compound & symmetry & case & method & remark & result \\
\hline
MoYN$_3$ & Ama2, orthorhombic & - & r2SCAN & without LO-TO splitting & top zone-centre optical mode 930 cm-1 \\
Ga$_2$ZnPdLa & F222, orthorhombic & - & HSE06 & - & electronic density of states near the Fermi level (within about 0.4 eV) 0.497 states/eV per atom \\
PdCa$_3$As$_4$ & Immm, orthorhombic & - & LDA & doubtful: it includes the strain energy of another functional's geometry & ΔE$_f$ -0.90 eV/atom \\
AgIr$_2$La$_2$ & Immm, orthorhombic & - & PET-OMat-S (machine-learned potential) & without LO-TO splitting & top zone-centre optical mode 155 cm-1 \\
MoRu7 & P-6m2 & - & r2SCAN & - & unit-cell parameter a 2.715 Å; cell parameter along the c axis 17.23 Å; crystal density 12.13 g/cm³; mean distance to the closest neighbouring atom 2.648 Å \\
cubic Nd$_3$InN & Pm$\bar{3}$m & - & PBEsol+U+SOC & - & magnetic moment 1.82 μB per atom \\
Hf4AsSnN2 & P-6m2 & - & r²SCAN+rVV10 & - & ΔE$_f$ -1.31 eV/atom \\
KLaPbSeTe$_2$ & Cmcm, orthorhombic & - & MACE-MPA-0 (machine-learned potential) & - & lowest zone-centre optic mode frequency (negative when imaginary) 11.07 cm-1 \\
Zr3S2Se3Te & P3m1 & - & LDA (VWN) & - & electronic density of states near the Fermi level (within about 0.2 eV) 0.202 states/eV per atom \\
YNa$_3$O$_3$ & Pm$\bar{3}$m, cubic & - & HSE06 & - & ΔE$_f$ -2.20 eV/atom \\
K2Li2ZrSe4 & C2/m & - & r²SCAN+D3(BJ)-ATM & doubtful & CBM effective mass 0.49 m_0 \\
CsScS2 & R-3m & - & PET-OMat-S (machine-learned potential) & - & VRH shear modulus G 27.15 GPa; Hill-averaged Young's modulus 68.18 GPa; stiffness matrix element C11 83.81 GPa; stiffness matrix element C12 27.10 GPa; stiffness matrix element C13 24.24 GPa; stiffness matrix element C33 100.2 GPa \\
Bi$_2$Ag$_3$K$_3$ & R$\bar{3}$m, rhombohedral & - & PBEsol & - & cell volume per atom 30.8 Å3/atom \\
SnCd$_3$Se$_2$Te$_2$ & Fmm2, orthorhombic & - & r2SCAN & - & crystal density 6.683 g/cm³; mean distance to the closest neighbouring atom 2.845 Å; unit-cell parameter a 8.462 Å; cell length b 11.84 Å; cell parameter along the c axis 8.620 Å; mean bond length between the Cd site and its 6 nearest neighbours 2.998 Å \\
VTa$_5$ & P$\bar{3}$m1, trigonal & - & HSE06 & doubtful & electronic density of states near the Fermi level (within about 0.2 eV) 1.133 states/eV per atom \\
Cr3Ge & Pm-3n & -1.5% biaxial strain in the (111) plane & CHGNet 0.3.0 (machine-learned potential) & - & strain energy 3.231 meV atom⁻¹; mean in-plane stress σ$_∥$ (positive = tensile) -2.993 GPa \\